Simulation summary

The (11-20) facet of Ni2Au3CuSn6 (#162) (3.6 Å slab) was studied in AM05, where its density of states within about 0.2 eV of the Fermi energy equals 0.664 states/eV per atom.

Within hybrid DFT (HSE06), the (100) facet of SrRuRhP2 (#119) (7.9 Å slab) is found to have a density of states within about 0.2 eV of the Fermi energy of 0.251 states/eV per atom.

Within HSE12s, the (100) surface of Mg4PtCu (I422) (12.8 Å film) (remark: doubtful) is found to have a density of states within about 0.2 eV of the Fermi energy of 0.297 states/eV per atom.

Within r²SCAN+D3(BJ)-ATM, Heusler Zr2TiAl is found to have a density of states within about 0.2 eV of the Fermi energy of 0.731 states/eV per atom, an avg. Fermi velocity vF of 3.118 10⁵ m/s, a spin polarisation near the Fermi level of -30.22 % and a max. atomic spin moment ms of 1.768 Bohr magnetons.

The (010) facet of PtSTe (#11) (13.6 Å slab) was studied in TM, where its density of states within about 0.2 eV of the Fermi energy equals 0.356 states/eV per atom.

The (001) facet of TiTaB3 (#63) (7.7 Å slab) was studied in optB88-vdW, where its density of states within about 0.2 eV of the Fermi energy equals 0.394 states/eV per atom.

The (010) surface of Au4AgSn (C2/m) (13.2 Å film) was studied in DFT-PBEsol (remark: doubtful), where its density of states within about 0.2 eV of the Fermi energy equals 0.246 states/eV per atom.

Within r²SCAN+D3(BJ)-ATM, the (101) facet of CaZn4Al2 (#139) (12.3 Å slab) (remark: doubtful) is found to have a density of states within about 0.2 eV of the Fermi energy of 0.415 states/eV per atom.

Within r²SCAN+SOC, TiAuZn2 (#216) is found to have a density of states within about 0.2 eV of the Fermi energy of 0.454 states/eV per atom and an avg. Fermi velocity vF of 4.305 10⁵ m/s.

Within r²SCAN+rVV10, the (110) facet of Ba5AuAg4 (#123) (5.6 Å slab) (remark: doubtful) is found to have a density of states within about 0.2 eV of the Fermi energy of 0.858 states/eV per atom.

Within DFT (r2SCAN), the (110) surface of AgCu7 (P4/mmm) (5.5 Å film) (remark: doubtful) is found to have a density of states within about 0.2 eV of the Fermi energy of 0.302 states/eV per atom.

Within hybrid DFT (HSE06), the (10-10) surface of Mg5Bi (P-62m) (19.2 Å film) is found to have a density of states within about 0.2 eV of the Fermi energy of 0.388 states/eV per atom.

Within HISS+SOC, the (110) surface of TaNbVW (F-43m) (9.0 Å film) is found to have a density of states within about 0.2 eV of the Fermi energy of 0.838 states/eV per atom.

The (110) facet of RuB (ruthenium monoboride) (#109) (6.0 Å slab) was studied in DFT (r2SCAN), where its density of states within about 0.2 eV of the Fermi energy equals 0.634 states/eV per atom.

The (110) surface of HfZrMoIr (F-43m) (4.6 Å film) was studied in DFT (r2SCAN), where its density of states within about 0.2 eV of the Fermi energy equals 0.950 states/eV per atom.

TiTaNiAu (#99) was studied in HISS, where its density of states within about 0.2 eV of the Fermi energy equals 0.358 states/eV per atom and its avg. Fermi velocity vF equals 5.935 10⁵ m/s.

The (001) facet of Rh8Ni (#139) (7.5 Å slab) was studied in DFT-PBEsol, where its density of states within about 0.2 eV of the Fermi energy equals 1.903 states/eV per atom.

The (101) facet of Nb2Pt (#140) (6.0 Å slab) was studied in HISS, where its density of states within about 0.2 eV of the Fermi energy equals 0.791 states/eV per atom.

Within DFT (r2SCAN), InTeS2 (#166) is found to have a density of states within about 0.2 eV of the Fermi energy of 0.341 states/eV per atom and an avg. Fermi velocity vF of 5.402 10⁵ m/s.

Within DFT (r2SCAN), the (100) facet of Y2Mo2Ge2C (#12) (9.2 Å slab) is found to have a density of states within about 0.2 eV of the Fermi energy of 0.517 states/eV per atom.

Within hybrid DFT (HSE06), the (110) facet of MgNi2Sb (#225) (10.8 Å slab) is found to have a density of states within about 0.2 eV of the Fermi energy of 0.373 states/eV per atom.

The (010) surface of VMoAs4 (Cm) (6.5 Å film) was studied in DFT (r2SCAN), where its density of states within about 0.2 eV of the Fermi energy equals 0.377 states/eV per atom.

The (11-20) facet of Fe5Co (#164) (7.9 Å slab) was studied in vdW-DF2, where its density of states within about 0.2 eV of the Fermi energy equals 1.120 states/eV per atom, its spin polarisation near the Fermi level equals 3.42 % and its max. atomic spin moment ms equals 2.527 Bohr magnetons.

Within DFT-PBEsol, a (110) slab of Mg2YAg (t ≈ 7 Å, outermost Mg atoms replaced with Cd) is found to have a density of states within about 0.2 eV of the Fermi energy of 0.795 states/eV per atom.

Within DFT-PBEsol, a (10-10) slab of PtAg5 (approximately 13 Å in thickness, {11-20}-oriented in the parent hexagonal frame, gold in place of the outermost silver) is found to have a density of states within about 0.2 eV of the Fermi energy of 0.328 states/eV per atom.

The (110) surface of HfTi3Cu2 (P4mm) (6.3 Å film) was studied in HISS, where its density of states within about 0.2 eV of the Fermi energy equals 0.904 states/eV per atom.

Within DFT (r2SCAN), the (110) facet of VMoFe2 (#123) (7.7 Å slab) is found to have a density of states within about 0.2 eV of the Fermi energy of 0.994 states/eV per atom.

V5S4 (#87) was studied in HISS, where its density of states within about 0.2 eV of the Fermi energy equals 0.340 states/eV per atom.

The (11-20) surface of SrAgBi (R-3m) (5.0 Å film) was studied in DFT (r2SCAN), where its density of states within about 0.2 eV of the Fermi energy equals 0.092 states/eV per atom.

Within DFT (LDA), a (001) slab of WPd4 (t ≈ 8 Å, outermost Pd atoms replaced with Pt) is found to have a density of states within about 0.2 eV of the Fermi energy of 0.856 states/eV per atom.

Within DFT (r2SCAN), the (100) facet of DyRh2Si2 (#139) (4.0 Å slab) is found to have a density of states within about 0.2 eV of the Fermi energy of 1.002 states/eV per atom, a spin polarisation near the Fermi level of -33.08 % and a max. atomic spin moment ms of 4.670 Bohr magnetons.

Within DFT (r2SCAN), a (110) slab of V2MoPd (t ≈ 11 Å, outermost Pd atoms replaced with Ni) is found to have a density of states within about 0.2 eV of the Fermi energy of 1.055 states/eV per atom.